formula & symmetry & system & theory & E$_{f}$ [eV atom⁻¹] & experiment \\
\hline
ScBaSiO$_{4}$F & C2/c, #15 & - & r2SCAN & -3.53 & - \\
Ti$_{5}$Pt$_{2}$N$_{4}$ & P$\bar{3}$m1, #164 & - & LDA & -1.75 & - \\
LaZn3N3 & P63/mmc & - & HSE06 & -0.37 & - \\
ZnAlPSe & P3m1 & - & r2SCAN+rVV10 & -0.76 & - \\
NbFeSn & P-62m & - & r2SCAN & 0.05 & - \\
LaIrO3 & Pnma & - & r2SCANh & -2.28 & - \\
Ra2LaSbO6 & Fm-3m & - & r2SCAN & -2.81 & - \\
Ru$_{2}$MnTa & Fm$\bar{3}$m, #225 & - & r2SCAN & -0.40 & - \\
BiCa$_{2}$Cs$_{2}$Sb & P2$_{1}$/m, #11 & - & r2SCAN+rVV10 & -0.92 & - \\
Ni$_{6}$Cu$_{3}$K$_{2}$O$_{18}$ & Cmcm, #63 & - & r2SCAN & -0.94 & - \\
Fe5Ni4 & I4/mmm & - & r2SCAN & -0.05 & - \\
Hg$_{11}$Ba & I4$_{1}$/amd, #141 & no spin & r2SCAN & -0.16 & - \\
Sr$_{3}$Tl$_{4}$O$_{5}$ & C2/m, #12 & - & r2SCAN & -1.82 & - \\
MoTi$_{7}$N$_{8}$ & Amm2, #38 & - & r2SCAN & -1.73 & - \\
ReMo$_{2}$Ca$_{2}$TlO$_{12}$ & P2/c, #13 & - & r2SCAN & -2.37 & - \\
AlZnNi$_{2}$ & Fm$\bar{3}$m, #225 & - & r2SCAN & -0.46 & - \\
iridium(III) sulfate & Ia$\bar{3}$d, #230 & - & HSE06 & -1.01 & - \\
Nb$_{3}$AgSe$_{6}$ & Cmc2$_{1}$, #36 & - & r2SCAN & -0.89 & - \\
SnZn$_{12}$Mg$_{3}$Se$_{16}$ & I$\bar{4}$3m, #217 & - & r2SCANh & -0.93 & - \\
Pa3Co3Sb4 & I-43d & - & r2SCAN & -0.66 & - \\
AlLiNaCsO$_{3}$ & Ama2, #40 & - & PBE0 & -2.12 & - \\
FeBiCl$_{4}$ & Pban, #50 & - & r2SCAN & -1.02 & - \\
Ni$_{3}$KSi$_{6}$ & P$\bar{3}$m1, #164 & - & r2SCAN+rVV10 & -0.32 & - \\
Ta$_{3}$Ca$_{2}$KO$_{10}$ & P$\bar{1}$, #2 & no spin & r2SCAN & -3.19 & - \\
magnesium aluminate & P3m1, #156 & - & r2SCAN & -3.23 & MgAl2O4 (spinel, Fd-3m): formation enthalpy -3.4044 eV/atom (298 K) \\
Al$_{44}$MgThSi$_{14}$ & P4/m, #83 & - & PBEsol & 0.07 & - \\
Al$_{2}$AgAsS$_{2}$ & Cmc2$_{1}$, #36 & - & r2SCAN & -0.79 & - \\
Cs10Ge4Te3 & R3m & - & r2SCAN+rVV10 & -0.79 & - \\
ZnPb$_{2}$Si$_{2}$O$_{7}$ & Fddd, #70 & - & r2SCAN & -2.25 & - \\
Sn$_{13}$Ge$_{4}$ & Fd$\bar{3}$m, #227 & - & r2SCAN & 0.06 & - \\
Li4MgN2 & P63mc & - & r2SCAN & -0.57 & - \\
Na2Li4SbAs & I41/amd & - & HSE06 & -0.66 & - \\